r2SCAN shifted to the HSE06 gap run on Na2Cu2NpS4 (space group C2/m) finished: theoretical onset above band gap = 0.24 eV, onset of direct absorption at 10 per μm = 2.38 eV, direct absorption at 589 nm = 5.0 per μm, efficiency of an ideal solar cell 0.5 μm thick by direct absorption = 22.2 %
r2SCAN+rVV10 run on Hf₄BTe₅ (space group C2/m, No. 12) finished: interband ε2 (0.5 eV) = 29, interband ε2 (0.75 eV) = 18, interband ε2 (1 eV) = 15, interband ε2 (1.25 eV) = 13, interband ε2 (1.5 eV) = 11, interband ε2 (2 eV) = 9.1